Computed values

| Compound | System | Theory | Remark | Result |
|---|---|---|---|---|
| wurtzite-type ZnO with calcium substituted on 8.33% of the cation sites | (0001) thin film under -1% biaxial strain, one quasirandom Zn₄₄Ca₄O₄₈ supercell, monodomain state | r²SCAN | not checked against measurements | stiffness matrix element C11 198 GPa; stiffness matrix element C12 127 GPa; stiffness matrix element C13 114 GPa; stiffness matrix element C33 206 GPa; stiffness matrix element C44 34 GPa |
| wurtzite-type GaN with yttrium substituted on 50% of the cation sites | cell and ions relaxed to zero stress, one Ga₂₄Y₂₄N₄₈ SQS cell, single ferroelectric domain | r²SCAN | not checked against measurements | stiffness matrix element C11 175 GPa; stiffness matrix element C12 114 GPa; stiffness matrix element C13 113 GPa; stiffness matrix element C33 162 GPa; stiffness matrix element C44 65 GPa |
| HfO₂ (polar orthorhombic, No. 29) doped with V on 6.25% of cation sites and N on 3.12% of anion sites | at zero stress, single quasirandom Hf₃₀V₂O₆₂N₂ supercell without domain walls, tensor axes: 1 long axis, 3 along P (P = 0 in fluorite) | r2SCAN+rVV10 | not checked against measurements | stiffness matrix element C11 323 GPa; stiffness matrix element C22 387 GPa; stiffness matrix element C33 388 GPa; stiffness matrix element C23 119 GPa; stiffness matrix element C13 87 GPa; stiffness matrix element C12 116 GPa |
| wurtzite ZnO with Na on 4.17% of the cation sites and In on 4.17% of the cation sites | stress-free, one quasi-random Zn44Na2In2O48 cell, single domain | HSE | not checked against measurements | stiffness matrix element C11 201 GPa; stiffness matrix element C12 115 GPa; stiffness matrix element C13 100 GPa; stiffness matrix element C33 198 GPa; stiffness matrix element C44 41 GPa |
| Ca-Ta co-doped wurtzite AlN with 8.33% Ca and 4.17% Ta on the cation sites | cell and ions relaxed to zero stress, one Al₄₂Ca₄Ta₂N₄₈ SQS cell, single ferroelectric domain | r²SCAN | not checked against measurements | stiffness matrix element C11 340 GPa; stiffness matrix element C12 133 GPa; stiffness matrix element C13 115 GPa; stiffness matrix element C33 302 GPa; stiffness matrix element C44 105 GPa |
| polar orthorhombic (Pca21) ZrO2 with Sn on 6.25% of the cation sites and uncompensated vacancies on 1.56% of the O sites | stress-free, one quasi-random Zr30Sn2O63 cell, single domain, axis 1 the long one and 3 along the polarization as counted from fluorite | DFT-LDA | not checked against measurements | stiffness matrix element C11 370 GPa; stiffness matrix element C22 364 GPa; stiffness matrix element C33 355 GPa; stiffness matrix element C23 122 GPa; stiffness matrix element C13 112 GPa; stiffness matrix element C12 147 GPa |
| wurtzite-type Al₀.₆₇Sc₀.₃₃N with lanthanum substituted on 8.33% of the cation sites | (0001) thin film under -1% biaxial strain, one quasirandom Al₂₈Sc₁₆La₄N₄₈ supercell, monodomain state | GGA-PBEsol | not checked against measurements | stiffness matrix element C11 246 GPa; stiffness matrix element C12 139 GPa; stiffness matrix element C13 119 GPa; stiffness matrix element C33 209 GPa; stiffness matrix element C44 70 GPa |
| polar orthorhombic (Pca21) HfO2 with Sc on 6.25% of the cation sites and compensating vacancies on 1.56% of the O sites | (111) film at -3% biaxial strain, one quasi-random Hf30Sc2O63 cell, single domain, axis 1 the long one and 3 along the polarization as counted from fluorite | r²SCAN | not checked against measurements | stiffness matrix element C11 443 GPa; stiffness matrix element C22 427 GPa; stiffness matrix element C33 422 GPa; stiffness matrix element C23 150 GPa; stiffness matrix element C13 149 GPa; stiffness matrix element C12 190 GPa |
| wurtzite Al0.75Sc0.25N with La on 8.33% of the cation sites | (0001) film at -2% biaxial strain, one quasi-random Al32Sc12La4N48 cell, single domain | DFT-LDA | not checked against measurements | stiffness matrix element C11 279 GPa; stiffness matrix element C12 162 GPa; stiffness matrix element C13 125 GPa; stiffness matrix element C33 249 GPa; stiffness matrix element C44 67 GPa |
| wurtzite-type AlN with dysprosium substituted on 33.3% of the cation sites | cell and ions relaxed to zero stress, one Al₃₂Dy₁₆N₄₈ SQS cell, single ferroelectric domain | DFT-LDA | not checked against measurements | stiffness matrix element C11 256 GPa; stiffness matrix element C12 137 GPa; stiffness matrix element C13 128 GPa; stiffness matrix element C33 226 GPa; stiffness matrix element C44 73 GPa |
| polar orthorhombic (Pca21) Hf0.5Zr0.5O2 with Y on 3.12% of the cation sites, Sc on 3.12% of the cation sites and compensating vacancies on 1.56% of the O sites | stress-free, one quasi-random Hf15Zr15YScO63 cell, single domain, axis 1 the long one and 3 along the polarization as counted from fluorite | r²SCAN | not checked against measurements | stiffness matrix element C11 357 GPa; stiffness matrix element C22 388 GPa; stiffness matrix element C33 389 GPa; stiffness matrix element C23 129 GPa; stiffness matrix element C13 108 GPa; stiffness matrix element C12 140 GPa |
| polar orthorhombic HfO₂ (space group 29) with cation-site Pr at 12.5% and compensating O vacancies on 3.12% of the O sublattice | at zero stress, single quasirandom Hf₂₈Pr₄O₆₂ supercell without domain walls, tensor axes: 1 long axis, 3 along P (P = 0 in fluorite) | DFT-LDA | not checked against measurements; the polar phase is strongly distorted | stiffness matrix element C11 351 GPa; stiffness matrix element C22 409 GPa; stiffness matrix element C33 400 GPa; stiffness matrix element C23 149 GPa; stiffness matrix element C13 119 GPa; stiffness matrix element C12 144 GPa |
| polar Pca2₁ phase of HfO₂ with 6.25 cat.% Al and 6.25 cat.% V | at zero stress, single quasirandom Hf₂₈Al₂V₂O₆₄ supercell without domain walls, tensor axes: 1 long axis, 3 along P (P = 0 in fluorite) | r2SCAN+rVV10 | not checked against measurements | stiffness matrix element C11 263 GPa; stiffness matrix element C22 385 GPa; stiffness matrix element C33 377 GPa; stiffness matrix element C23 130 GPa; stiffness matrix element C13 67 GPa; stiffness matrix element C12 113 GPa |
| Li-Sc co-doped wurtzite ZnO with 16.7% Li and 16.7% Sc on the cation sites | cell and ions relaxed to zero stress, one Zn₃₂Li₈Sc₈O₄₈ SQS cell, single ferroelectric domain | DFT-LDA | not checked against measurements | stiffness matrix element C11 178 GPa; stiffness matrix element C12 115 GPa; stiffness matrix element C13 101 GPa; stiffness matrix element C33 137 GPa; stiffness matrix element C44 41 GPa |
| wurtzite-type Ga₀.₇₅Sc₀.₂₅N with aluminum substituted on 25% of the cation sites | cell and ions relaxed to zero stress, one Ga₂₄Sc₁₂Al₁₂N₄₈ SQS cell, single ferroelectric domain | r2SCAN+rVV10 | not checked against measurements | stiffness matrix element C11 312 GPa; stiffness matrix element C12 145 GPa; stiffness matrix element C13 123 GPa; stiffness matrix element C33 264 GPa; stiffness matrix element C44 88 GPa |
| wurtzite AlN with Zn on 25% of the cation sites and Si on 25% of the cation sites | stress-free, one quasi-random Al24Zn12Si12N48 cell, single domain | GGA-PBEsol | not checked against measurements | stiffness matrix element C11 352 GPa; stiffness matrix element C12 132 GPa; stiffness matrix element C13 106 GPa; stiffness matrix element C33 373 GPa; stiffness matrix element C44 97 GPa |